Calculated properties

[r2SCAN] Cl_O in a-InGaZnO4, at an O site originally bonded to Ga at 1.93 Å, Zn at 1.95 Å, Ga at 1.97 Å (remark: a learned potential made the glass; not checked against measurements; one site in one model): energy of reaction of ½Cl2 with the oxygen vacancy of charge 0 to give a filled site of charge +1 (Fermi level at the bottom of the conduction band, negative if energetically favourable) = -2.91 eV, energy of reaction of ½Cl2 with the oxygen vacancy of charge +2 to give a filled site of charge +1 (Fermi level at the bottom of the conduction band, negative if energetically favourable) = -1.44 eV
[DD-PBE0] substitutional chlorine impurity (Cl_O) in amorphous In-Ga-Zn-O of composition In:Ga:Zn = 5:1:6, O site, original bond lengths 1.82 Å (Ga), 2.13 Å (In), 2.19 Å (In) (remark: a learned potential made the glass; not checked against measurements; one site in one model): energy of reaction of ½Cl2 with the oxygen vacancy of charge 0 to give a filled site of charge +1 (Fermi level at the bottom of the conduction band, negative if energetically favourable) = -1.80 eV, energy of reaction of ½Cl2 with the oxygen vacancy of charge +2 to give a filled site of charge +1 (Fermi level at the bottom of the conduction band, negative if energetically favourable) = -1.46 eV
[HISS] F on O's site in amorphous In-Ga-Zn oxide (In:Ga:Zn = 2:1:3), at an O site originally bonded to Zn at 1.89 Å, In at 2.05 Å, In at 2.12 Å (remark: a learned potential made the glass; not checked against measurements; one site in one model): energy of reaction of ½F2 with the oxygen vacancy of charge 0 to give a filled site of charge +1 (Fermi level at the bottom of the conduction band, negative if energetically favourable) = -5.06 eV, energy of reaction of ½F2 with the oxygen vacancy of charge +2 to give a filled site of charge +1 (Fermi level at the bottom of the conduction band, negative if energetically favourable) = -5.27 eV
[HSE06] substitutional nitrogen impurity (N_O) in amorphous In-Ga-Zn-O of composition In:Ga:Zn = 3:1:1, site-averaged (remark: a learned potential made the glass; not checked against measurements, and a related check on crystals missed; the sites that gave a value needn't be typical): energy of reaction of ½N2 with the oxygen vacancy of charge +2 to give a filled site of charge -1 (Fermi level at the bottom of the conduction band, negative if energetically favourable) = 1.37 eV
[HSE06] one F atom replacing one O atom in amorphous Ga-Zn oxide (Ga:Zn atomic ratio 1:2), at an O site with original bond lengths of 1.86 and 1.87 Å (Ga–O) and 2.00 Å (Zn–O) (remark: a learned potential made the glass; not checked against measurements; one site in one model): energy of reaction of ½F2 with the oxygen vacancy of charge 0 to give a filled site of charge +1 (Fermi level at the bottom of the conduction band, negative if energetically favourable) = -3.91 eV, energy of reaction of ½F2 with the oxygen vacancy of charge +2 to give a filled site of charge +1 (Fermi level at the bottom of the conduction band, negative if energetically favourable) = -4.62 eV
[DD-PBE0] N on O's site in amorphous In-Ga-Zn oxide (In:Ga:Zn = 4:2:3), at an O site originally bonded to Zn at 2.08 Å, In at 2.11 Å, In at 2.18 Å, In at 2.21 Å (remark: a learned potential made the glass; not checked against measurements, and a related check on crystals missed; one site in one model): energy of reaction of ½N2 with the oxygen vacancy of charge 0 to give a filled site of charge -1 (Fermi level at the bottom of the conduction band, negative if energetically favourable) = 0.27 eV, energy of reaction of ½N2 with the oxygen vacancy of charge +2 to give a filled site of charge -1 (Fermi level at the bottom of the conduction band, negative if energetically favourable) = -0.27 eV
[r2SCAN] F on O's site in amorphous In-Ga-Zn oxide (In:Ga:Zn = 1:1:2), at an O site originally bonded to Ga at 1.92 Å, Zn at 1.94 Å, Zn at 2.03 Å, In at 2.20 Å (remark: a learned potential made the glass; not checked against measurements; one site in one model): energy of reaction of ½F2 with the oxygen vacancy of charge 0 to give a filled site of charge +1 (Fermi level at the bottom of the conduction band, negative if energetically favourable) = -4.79 eV, energy of reaction of ½F2 with the oxygen vacancy of charge +2 to give a filled site of charge +1 (Fermi level at the bottom of the conduction band, negative if energetically favourable) = -4.37 eV
[HSE06 (relaxed in HSE06)] N_O in a-Ga2O3, at the position of a host O atom formerly bound to Ga (1.79 Å), Ga (1.86 Å) and Ga (1.98 Å) (remark: a learned potential made the glass; not checked against measurements, and a related check on crystals missed; one site in one model): energy of reaction of ½N2 with the oxygen vacancy of charge 0 to give a filled site of charge -1 (Fermi level at the bottom of the conduction band, negative if energetically favourable) = -0.21 eV, energy of reaction of ½N2 with the oxygen vacancy of charge +2 to give a filled site of charge -1 (Fermi level at the bottom of the conduction band, negative if energetically favourable) = -3.02 eV
[r2SCAN] substitutional nitrogen impurity (N_O) in amorphous In-Ga-Zn-O of composition In:Ga:Zn = 1:3:2, site-averaged (remark: a learned potential made the glass; not checked against measurements, and a related check on crystals missed): energy of reaction of ½N2 with the oxygen vacancy of charge 0 to give a filled site of charge -1 (Fermi level at the bottom of the conduction band, negative if energetically favourable) = 0.01 eV, energy of reaction of ½N2 with the oxygen vacancy of charge +2 to give a filled site of charge -1 (Fermi level at the bottom of the conduction band, negative if energetically favourable) = -0.28 eV
[DD-PBE0] Cl on O's site in amorphous In-Ga oxide (In:Ga = 1:5), at an O site originally bonded to Ga at 1.85 Å, Ga at 1.86 Å, In at 2.18 Å (remark: a learned potential made the glass; not checked against measurements; one site in one model): energy of reaction of ½Cl2 with the oxygen vacancy of charge 0 to give a filled site of charge +1 (Fermi level at the bottom of the conduction band, negative if energetically favourable) = -0.86 eV, energy of reaction of ½Cl2 with the oxygen vacancy of charge +2 to give a filled site of charge +1 (Fermi level at the bottom of the conduction band, negative if energetically favourable) = -3.63 eV
[HISS] F on O's site in amorphous In-Ga-Zn oxide (In:Ga:Zn = 3:1:2), at an O site originally bonded to Ga at 1.95 Å, In at 2.08 Å, In at 2.19 Å, In at 2.27 Å (remark: a learned potential made the glass; not checked against measurements; one site in one model): energy of reaction of ½F2 with the oxygen vacancy of charge 0 to give a filled site of charge +1 (Fermi level at the bottom of the conduction band, negative if energetically favourable) = -3.29 eV, energy of reaction of ½F2 with the oxygen vacancy of charge +2 to give a filled site of charge +1 (Fermi level at the bottom of the conduction band, negative if energetically favourable) = -5.44 eV
[HSE06] substitutional nitrogen impurity (N_O) in amorphous In-Ga-Zn-O of composition In:Ga:Zn = 2:1:1, at an O position whose bonds to In were 2.10, 2.17, 2.19 and 2.38 Å long before the defect was created (remark: a learned potential made the glass; not checked against measurements, and a related check on crystals missed; one site in one model): energy of reaction of ½N2 with the oxygen vacancy of charge 0 to give a filled site of charge -1 (Fermi level at the bottom of the conduction band, negative if energetically favourable) = 0.01 eV, energy of reaction of ½N2 with the oxygen vacancy of charge +2 to give a filled site of charge -1 (Fermi level at the bottom of the conduction band, negative if energetically favourable) = -0.71 eV
[DD-PBE0] substitutional nitrogen impurity (N_O) in amorphous In-Ga-Zn-O of composition In:Ga:Zn = 1:2:1, at an O site with original bond lengths of 1.93, 1.94 and 2.01 Å (Zn–O) and 2.02 Å (Ga–O) (remark: a learned potential made the glass; not checked against measurements, and a related check on crystals missed; one site in one model): energy of reaction of ½N2 with the oxygen vacancy of charge 0 to give a filled site of charge -1 (Fermi level at the bottom of the conduction band, negative if energetically favourable) = 0.15 eV, energy of reaction of ½N2 with the oxygen vacancy of charge +2 to give a filled site of charge -1 (Fermi level at the bottom of the conduction band, negative if energetically favourable) = -0.43 eV
[r2SCAN] substitutional nitrogen impurity (N_O) in amorphous In-Ga-Zn-O of composition In:Ga:Zn = 10:1:1, oxygen site, nearest neighbors in the defect-free cell: Zn 1.97 Å, In 2.13 Å, Ga 2.15 Å, In 2.21 Å (remark: a learned potential made the glass; not checked against measurements, and a related check on crystals missed; one site in one model): energy of reaction of ½N2 with the oxygen vacancy of charge +2 to give a filled site of charge -1 (Fermi level at the bottom of the conduction band, negative if energetically favourable) = 2.42 eV
[HSE06] F_O in a-In2O3, at an O position whose bonds to In were 2.15, 2.17, 2.20 and 2.33 Å long before the defect was created (remark: a learned potential made the glass; not checked against measurements; one site in one model): energy of reaction of ½F2 with the oxygen vacancy of charge 0 to give a filled site of charge +1 (Fermi level at the bottom of the conduction band, negative if energetically favourable) = -4.32 eV, energy of reaction of ½F2 with the oxygen vacancy of charge +2 to give a filled site of charge +1 (Fermi level at the bottom of the conduction band, negative if energetically favourable) = -3.82 eV
[DD-PBE0] substitutional chlorine impurity (Cl_O) in amorphous In-Ga-Zn-O of composition In:Ga:Zn = 1:1:4, at an O site with original bond lengths of 1.85 and 1.85 Å (Ga–O) and 1.92 Å (Zn–O) (remark: a learned potential made the glass; not checked against measurements; one site in one model): energy of reaction of ½Cl2 with the oxygen vacancy of charge 0 to give a filled site of charge +1 (Fermi level at the bottom of the conduction band, negative if energetically favourable) = -1.37 eV, energy of reaction of ½Cl2 with the oxygen vacancy of charge +2 to give a filled site of charge +1 (Fermi level at the bottom of the conduction band, negative if energetically favourable) = -2.42 eV
[HSE06 (relaxed in HSE06)] one F atom replacing one O atom in amorphous In-Ga oxide (In:Ga atomic ratio 1:1), at an O site with original bond lengths of 1.84 and 1.85 Å (Ga–O) and 2.18 Å (In–O) (remark: a learned potential made the glass; not checked against measurements; one site in one model): energy of reaction of ½F2 with the oxygen vacancy of charge 0 to give a filled site of charge +1 (Fermi level at the bottom of the conduction band, negative if energetically favourable) = -3.97 eV, energy of reaction of ½F2 with the oxygen vacancy of charge +2 to give a filled site of charge +1 (Fermi level at the bottom of the conduction band, negative if energetically favourable) = -4.77 eV
[HISS] one N atom replacing one O atom in amorphous In-Zn oxide (In:Zn atomic ratio 5:1), at the position of a host O atom formerly bound to In (2.06 Å), In (2.13 Å) and In (2.24 Å) (remark: a learned potential made the glass; not checked against measurements, and a related check on crystals missed; one site in one model): energy of reaction of ½N2 with the oxygen vacancy of charge 0 to give a filled site of charge -1 (Fermi level at the bottom of the conduction band, negative if energetically favourable) = 0.93 eV
[r2SCAN] substitutional chlorine impurity (Cl_O) in amorphous In-Ga-Zn-O of composition In:Ga:Zn = 2:3:1, site-averaged (remark: a learned potential made the glass; not checked against measurements; the sites that gave a value needn't be typical): energy of reaction of ½Cl2 with the oxygen vacancy of charge 0 to give a filled site of charge +1 (Fermi level at the bottom of the conduction band, negative if energetically favourable) = -1.77 eV, energy of reaction of ½Cl2 with the oxygen vacancy of charge +2 to give a filled site of charge +1 (Fermi level at the bottom of the conduction band, negative if energetically favourable) = -1.87 eV
[DD-PBE0] substitutional chlorine impurity (Cl_O) in amorphous In-Ga-Zn-O of composition In:Ga:Zn = 3:2:1, at an O site with original bond lengths of 1.86 and 1.95 Å (Ga–O) and 2.15 Å (In–O) (remark: a learned potential made the glass; not checked against measurements; one site in one model; includes a lasting rearrangement of the glass): energy of reaction of ½Cl2 with the oxygen vacancy of charge 0 to give a filled site of charge +1 (Fermi level at the bottom of the conduction band, negative if energetically favourable) = -2.70 eV, energy of reaction of ½Cl2 with the oxygen vacancy of charge +2 to give a filled site of charge +1 (Fermi level at the bottom of the conduction band, negative if energetically favourable) = -2.75 eV
[HISS] one F atom replacing one O atom in amorphous In-Zn oxide (In:Zn atomic ratio 2:1), at an O site originally bonded to Zn at 1.87 Å, In at 2.04 Å, Zn at 2.05 Å (remark: a learned potential made the glass; not checked against measurements; one site in one model): energy of reaction of ½F2 with the oxygen vacancy of charge 0 to give a filled site of charge +1 (Fermi level at the bottom of the conduction band, negative if energetically favourable) = -4.02 eV, energy of reaction of ½F2 with the oxygen vacancy of charge +2 to give a filled site of charge +1 (Fermi level at the bottom of the conduction band, negative if energetically favourable) = -5.68 eV
[DD-PBE0] Cl on O's site in amorphous In-Ga-Zn oxide (In:Ga:Zn = 1:4:1), at an O site originally bonded to Ga at 1.82 Å, Zn at 1.96 Å, In at 2.08 Å (remark: a learned potential made the glass; not checked against measurements; one site in one model): energy of reaction of ½Cl2 with the oxygen vacancy of charge 0 to give a filled site of charge +1 (Fermi level at the bottom of the conduction band, negative if energetically favourable) = -0.75 eV, energy of reaction of ½Cl2 with the oxygen vacancy of charge +2 to give a filled site of charge +1 (Fermi level at the bottom of the conduction band, negative if energetically favourable) = -3.39 eV
[r2SCAN] substitutional fluorine impurity (F_O) in amorphous In-Ga-Zn-O of composition In:Ga:Zn = 1:3:6, on the oxygen site formerly bound to gallium at 1.85 Å, zinc at 1.96 and 2.05 Å and indium at 2.63 Å (remark: a learned potential made the glass; not checked against measurements; one site in one model): energy of reaction of ½F2 with the oxygen vacancy of charge 0 to give a filled site of charge +1 (Fermi level at the bottom of the conduction band, negative if energetically favourable) = -4.56 eV, energy of reaction of ½F2 with the oxygen vacancy of charge +2 to give a filled site of charge +1 (Fermi level at the bottom of the conduction band, negative if energetically favourable) = -4.14 eV
[r2SCAN] one N atom replacing one O atom in amorphous Ga-Zn oxide (Ga:Zn atomic ratio 2:1), at the position of a host O atom formerly bound to Ga (1.84 Å), Ga (1.86 Å) and Ga (1.89 Å) (remark: a learned potential made the glass; not checked against measurements, and a related check on crystals missed; one site in one model): energy of reaction of ½N2 with the oxygen vacancy of charge 0 to give a filled site of charge -1 (Fermi level at the bottom of the conduction band, negative if energetically favourable) = -0.93 eV, energy of reaction of ½N2 with the oxygen vacancy of charge +2 to give a filled site of charge -1 (Fermi level at the bottom of the conduction band, negative if energetically favourable) = -1.71 eV
[r2SCAN] N on O's site in amorphous In-Zn oxide (In:Zn = 1:2), at an O site originally bonded to Zn at 1.88 Å, Zn at 1.92 Å, Zn at 1.94 Å, Zn at 2.12 Å (remark: a learned potential made the glass; not checked against measurements, and a related check on crystals missed; one site in one model; in a larger cell the conduction band may take its electrons): energy of reaction of ½N2 with the oxygen vacancy of charge 0 to give a filled site of charge -1 (Fermi level at the bottom of the conduction band, negative if energetically favourable) = 1.10 eV, energy of reaction of ½N2 with the oxygen vacancy of charge +2 to give a filled site of charge -1 (Fermi level at the bottom of the conduction band, negative if energetically favourable) = 2.16 eV
[HISS] substitutional fluorine impurity (F_O) in amorphous In-Ga-Zn-O of composition In:Ga:Zn = 4:1:1, at an O position whose bonds to In were 2.05, 2.18, 2.26 and 2.46 Å long before the defect was created (remark: a learned potential made the glass; not checked against measurements; one site in one model): energy of reaction of ½F2 with the oxygen vacancy of charge 0 to give a filled site of charge +1 (Fermi level at the bottom of the conduction band, negative if energetically favourable) = -5.04 eV, energy of reaction of ½F2 with the oxygen vacancy of charge +2 to give a filled site of charge +1 (Fermi level at the bottom of the conduction band, negative if energetically favourable) = -4.77 eV
[DD-PBE0] one N atom replacing one O atom in amorphous Ga-Zn oxide (Ga:Zn atomic ratio 5:1), at the position of a host O atom formerly bound to Ga (1.87 Å), Ga (1.93 Å) and Ga (1.95 Å) (remark: a learned potential made the glass; not checked against measurements, and a related check on crystals missed; one site in one model): energy of reaction of ½N2 with the oxygen vacancy of charge 0 to give a filled site of charge -1 (Fermi level at the bottom of the conduction band, negative if energetically favourable) = -1.43 eV, energy of reaction of ½N2 with the oxygen vacancy of charge +2 to give a filled site of charge -1 (Fermi level at the bottom of the conduction band, negative if energetically favourable) = -3.29 eV
[HISS] one Cl atom replacing one O atom in amorphous Ga-Zn oxide (Ga:Zn atomic ratio 1:5), O site with d(O–Ga) = 1.84 Å and d(O–Zn) = 1.96, 2.06, 2.15 Å in the defect-free cell (remark: a learned potential made the glass; not checked against measurements; one site in one model): energy of reaction of ½Cl2 with the oxygen vacancy of charge 0 to give a filled site of charge +1 (Fermi level at the bottom of the conduction band, negative if energetically favourable) = -1.52 eV, energy of reaction of ½Cl2 with the oxygen vacancy of charge +2 to give a filled site of charge +1 (Fermi level at the bottom of the conduction band, negative if energetically favourable) = -3.92 eV